Simulation summary

Cs₆CdC₄₈ (Cmmm) (wavelength: 633, thickness: 10) was studied in DFT-PBEsol, where its reflectance contrast between polarisations at 633 nm equals 64 points and its color coordinate difference a* − b* equals 39.
K₄H₃(OH) (Cm) was studied in rev-vdW-DF2, where its net spin moment equals 0.00 μ_B/atom.
Within r²SCAN with independent particles and HSE06's gap, at 589 nm, Li₂CuTaS₄ (P4̄2m) is found to have a birefringence Δn at 589 nm for a photon energy below the direct gap of 0.201 and a refractive index n at 589 nm (below the direct band gap) of 2.14.
Within a learned potential, on a structure that the potential relaxed and DFT didn't, YAlSn (Cmcm) is found to have a volume after relaxation with a machine-learning interatomic potential instead of DFT of 23.14 A^3/atom, a formation energy from a machine-learning potential on its own relaxed structure without DFT relaxation of -0.588 eV/atom and an energy relative to competing phases from a machine-learning potential, on a geometry optimized with the potential but not with DFT of 49 meV/atom.
Within r²SCAN+rVV10, thallium niobate (R3m) is found to have a volumetric mass density of 8.41 g/cm3, a decomposition energy (negative if stable) of 47 meV/atom and a cohesive energy (E_coh) of 5.85 eV/atom.
cubic barium chloride was studied in r²SCAN, of the electrons alone, at long wavelengths, where its refraction index equals 1.665 and its Δn equals 0.000. In experiments on BaCl2 (monoclinic), the refractive index is 1.7361 (anisotropic crystal).
PbPt(CN)₄ (P2/c) was studied in r²SCAN+rVV10, where its formation energy equals 0.23 eV/atom.
Within r²SCAN+rVV10, AcPo (Fm-3m) is found to have an average volume per atom of 39.6 A^3/atom.
Na₅SrSnSb (R3m) was studied in DFT-r2SCAN, where its average volume per atom equals 28.9 A^3/atom.
half-Heusler lithium magnesium nitride was studied in DFT-r2SCAN, where its volumetric mass density equals 2.45 g/cm3. Experimentally, LiMgN (antifluorite type) has a density of 2.41 g/cm³.
KZn₂F₅ (Cmmm) (temperature: 300) was studied in Boltzmann equation in PET-MAD (on a structure that the potential relaxed and DFT didn't), where its mean LTC at 300 K (phonon Boltzmann equation, machine-learned force field) equals 3.30 W m-1 K-1, its κ_L along the highest-κ_L direction (BTE, MLIP, 300 K) equals 5.10 W m-1 K-1, its smallest eigenvalue of κ_lat (ML potential, phonon BTE, T = 300 K) equals 2.00 W m-1 K-1, its ratio of maximum to minimum directional lattice thermal conductivity at 300 K from the Boltzmann transport equation with a machine learning interatomic potential equals 2.52, its directionally averaged lattice thermal conductivity κ_L of the isotopically pure crystal at 300 K from the phonon BTE with an ML potential equals 3.30 W m-1 K-1 and its avg. phonon linewidth/frequency (300 K, BTE, ML potential) equals 5.3 %.
LiAgO (Cmme) was studied in DFT-r2SCAN, where its average electron effective mass equals 1.25 m0.